Simulation summary

acetylacetone (enol) adsorbed on Ir(111), with a quarter layer of O in fcc hollows (2×2), molecular adsorption, coverage 0.98 nm⁻²; vdW-DF2 (remark: not checked against measurements; a bond of the surface opens); adsorption energy (negative if bound) -0.37 eV
amorphous SiO2 with 4.1 OH per nm², surface O atom (bonded to Si, and to Si of the adsorbate; accepting an H bond from O; 1.2 Å below the adsorbate-free surface's top heavy atom) beside reacted SiH2 (inserted into a surface Si-O bond), coverage 0.69 per nm²; PBEsol ΔSCF on r2SCAN+rVV10 geometries (remark: its lab check passed, but had no case like this; one small patch, and a learned potential made the glass; the surface is metastable, as it has a lower form; other products may be lower); core-level O 1s binding energy (from the vacuum level of the adsorbate-free surface, calibrated to one measured line) 538.33 eV; core-level O 1s binding-energy shift (relative to the substrate's own line) 0.17 eV
initially bare Ru(0001), after adsorbing 11.9 H per nm², 0.76 nm² cell; r2SCAN+rVV10; mean Bader charge before the modification (surface Ru bonded to 2 H of the added atoms) -0.06 e; mean Bader charge after the modification (surface Ru bonded to 2 H of the added atoms) 0.14 e; mean length of the intact back bonds to Ru before the modification (surface Ru bonded to 2 H of the added atoms) 2.656 Å; mean length of the intact back bonds to Ru after the modification (surface Ru bonded to 2 H of the added atoms) 2.662 Å
gaseous GaH2(NH2), name: amidodihydridogallium; ωB97M-V//ωB97X-D3(BJ) (remark: not checked against measurements; the ion is at best metastable); adiabatic electron affinity -0.19 eV; anion vertical detachment energy 0.57 eV
Ga dangling bond back-bonded to three N atoms near the interface of Si₃N₄ on the polar faces of GaN, depth 0.6 Å in the GaN, Ga-polar (0001) face against Si₃N₄, interface 1; TASK (remark: one site in one model; a metastable level in HSE06; the defect moves or rebonds away from this site; the same calculation in HSE06 failed its lab check on Si and SiC); transition level above valence band of GaN (0/-1) 1.85 eV
SnO₂ (P42/mnm) with a substitutional hafnium concentration of 1.1×10²¹ cm⁻³ (4.17% of the tin positions), neutral dopants in a periodic supercell, undoped r2SCAN lattice parameters, without SOC; TASK on r2SCAN geometries (remark: not checked against measurements); number of free carriers per dopant in the host's bands 0.00
bulk MgF2 (P42/mnm), etch reaction MgF2(s) + 2 CH4(g) → Mg(CH3)2(g) + 2 HF(g); HSE06-D3(BJ)//r2SCAN+rVV10 (remark: only r2SCAN+rVV10 has a lab check's verdict); overall reaction energy per atom removed 8.25 eV
amorphous SiOCN (hydrogen content 11 at.%, cell composition Si₄₀O₄₀N₁₈C₁₀H₁₄), one CO molecule, at one cell's bottleneck, in a ring of 9 Si, 2 C, 4 N and 3 O atoms, centred 1.94 Å from the nearest atom of the undisturbed glass, closest contact C to H 2.32 Å; r2SCAN+rVV10 (remark: not checked against measurements; the glass is a bond-switching model; for the intact gas, which may also react with the glass); barrier to permeation (highest point of the easiest path through the glass, relative to the free gas) 0.97 eV; barrier to diffusion (highest point of the easiest path through the glass, relative to the lowest site) 1.35 eV; zero-point correction to the barrier to permeation 0.05 eV